Calculated properties

According to r2SCAN meta-GGA, Mn24Fe5 in Fmm2 has a G-modulus of 45 GPa and a Young's modulus of 111 GPa.